* TlInTe2 (110)/InSe (0001) (P-6m2) junction: r2SCAN+rVV10 ideal work of separation 0.221 J/m², shortest nearest-neighbour distance across the interface 3.59 angstrom, interface dipole (ID) -0.0930 eV
* V2AlC (0001)/hexagonal MoTe2 (0001) junction: r2SCAN+rVV10 (remark: this method failed a lab check: work of separation) ideal work of separation 1.76 J/m²
* hexagonal BN (0001)/In2Si2O7 (110) junction: r2SCAN+rVV10 ideal work of separation 0.348 J/m², shortest nearest-neighbour distance across the interface 2.74 angstrom, interface dipole (ID) -0.354 eV
* Fm-3m Ag(110) on Pm-3m BaSnO3(110), fit 2: r2SCAN+rVV10 (remark: this method failed a lab check: work of separation) ideal work of separation 1.21 J/m²
* P-31m SrSb2O6(11-20) on P42/mnm MgF2(101): r2SCAN+rVV10 ideal work of separation 0.979 J/m², shortest nearest-neighbour distance across the interface 2.02 angstrom, interface dipole (ID) -0.728 eV
* HgCdTe2 (001) [zincblende (100)]/Ge (100) junction: r2SCAN+rVV10 ideal work of separation 0.776 J/m², shortest nearest-neighbour distance across the interface 2.53 angstrom, interface dipole (ID) -0.198 eV
* Nb4AlC3 (0001)/GeSb2Te4 (0001) junction, coincidence cell 2: r2SCAN+rVV10 (remark: this method failed a lab check: work of separation) ideal work of separation 1.83 J/m²
* Ta (100)/InGaO3 (10-12) junction: r2SCAN+rVV10 (remark: this method failed a lab check: work of separation) ideal work of separation 3.48 J/m²
* Zn (0001)/SrMg (100) junction: r2SCAN+rVV10 ideal work of separation 1.37 J/m², shortest nearest-neighbour distance across the interface 2.63 angstrom, contact potential difference (CPD) 0.846 eV
* BaMg2Bi2 (0001)/hexagonal MoS2 (0001) junction: r2SCAN+rVV10 ideal work of separation 0.456 J/m², shortest nearest-neighbour distance across the interface 2.74 angstrom, interface dipole (ID) -0.489 eV
* Pm-3m LaMg(100) on Pnma NiSi(011): r2SCAN+rVV10 ideal work of separation 2.92 J/m², shortest nearest-neighbour distance across the interface 2.78 angstrom, contact potential difference (CPD) -2.23 eV
* SrS (100)/cubic CdSe (110) junction, coincidence cell 2: r2SCAN+rVV10 ideal work of separation 0.572 J/m², shortest nearest-neighbour distance across the interface 2.72 angstrom, interface dipole (ID) -2.04 eV
* Nb (100)/NbSb2 (20-1) junction: r2SCAN+rVV10 ideal work of separation 2.88 J/m², shortest nearest-neighbour distance across the interface 2.69 angstrom, contact potential difference (CPD) -1.16 eV
* Pnnm CuSe2(001) on Pmn21 Cu3PSe4(110): r2SCAN+rVV10 (remark: this method failed a lab check: work of separation) ideal work of separation 0.549 J/m²
* TiAlN2 (001) [rock salt (100)]/SrMg2N2 (10-11) junction: r2SCAN+rVV10 (remark: this method failed a lab check: work of separation) ideal work of separation 1.58 J/m²
* I-42m Cu2ZnGeSe4(001) on P21/m HfSe3(001): r2SCAN+rVV10 ideal work of separation 0.380 J/m², shortest nearest-neighbour distance across the interface 2.41 angstrom, interface dipole (ID) -0.210 eV
* MoC (11-20)/WC (11-20) junction, coincidence cell 3: r2SCAN+rVV10 ideal work of separation 8.36 J/m², shortest nearest-neighbour distance across the interface 2.19 angstrom, contact potential difference (CPD) -0.489 eV
* HfPdSn (110)/CuInS2 (110) junction: r2SCAN+rVV10 ideal work of separation 1.80 J/m², shortest nearest-neighbour distance across the interface 2.43 angstrom, interface dipole (ID) -0.465 eV
* I4/mmm In(101) on Imma BaAg2(011): r2SCAN+rVV10 ideal work of separation 1.29 J/m², shortest nearest-neighbour distance across the interface 2.79 angstrom, contact potential difference (CPD) 1.65 eV
* ScGe2 (010)/Sr3Ti2O7 (001) junction, coincidence cell 2: r2SCAN+rVV10 (remark: this method failed a lab check: work of separation) ideal work of separation 1.04 J/m²
* V2B3 (111)/Ba2ZrS4 (101) junction: r2SCAN+rVV10 (remark: this method failed a lab check: work of separation) ideal work of separation 1.83 J/m²
* SrO2 (001)/ZnAl2S4 (100) junction: r2SCAN+rVV10 ideal work of separation 0.398 J/m², shortest nearest-neighbour distance across the interface 1.88 angstrom, interface dipole (ID) -2.23 eV
* Ir (111) in contact with corundum-structured In2O3 (01−12): r2SCAN+rVV10 (remark: this method failed a lab check: a work of adhesion's change between two substrates) ideal work of separation 2.09 J/m², adhesion work (no more than twice the surface energy of the metal) 2.09 J/m², contact angle 106 deg
* Fm-3m Pt(100) on Pnma Ca2SiO4(100): r2SCAN+rVV10 (remark: this method failed a lab check: work of separation) ideal work of separation 1.02 J/m²
* RuAl (110)/Mo3Te4 (01-12) junction: r2SCAN+rVV10 ideal work of separation 1.29 J/m², shortest nearest-neighbour distance across the interface 2.43 angstrom, contact potential difference (CPD) -0.388 eV
* Im-3m Ta(100) on Fm-3m BaS(100): r2SCAN+rVV10 (remark: this method failed a lab check: work of separation) ideal work of separation 1.12 J/m²
* R-3m Y2C(0001) on R3m MoS2(0001): r2SCAN+rVV10 (remark: this method failed a lab check: work of separation) ideal work of separation 1.78 J/m²
* MgBr2 (0001)/Na2PtO2 (001) junction: r2SCAN+rVV10 ideal work of separation 0.239 J/m², shortest nearest-neighbour distance across the interface 3.00 angstrom, interface dipole (ID) -0.0340 eV
* R-3m BaTiF6(01-12) on Pnma P2O5(100): r2SCAN+rVV10 ideal work of separation 0.405 J/m², shortest nearest-neighbour distance across the interface 2.65 angstrom, interface dipole (ID) 0.0388 eV
* FeB (001)/Cu3Au (111) junction: r2SCAN+rVV10 ideal work of separation 2.96 J/m², shortest nearest-neighbour distance across the interface 2.07 angstrom
* SrCN2 (01-12)/CdZnTe2 (100) [zincblende (110)] junction: r2SCAN+rVV10 ideal work of separation 0.428 J/m², shortest nearest-neighbour distance across the interface 2.35 angstrom, interface dipole (ID) -1.53 eV
* TiGe2 (111)/Ta2N (10-10) junction: r2SCAN+rVV10 ideal work of separation 3.18 J/m², shortest nearest-neighbour distance across the interface 2.16 angstrom, contact potential difference (CPD) 0.226 eV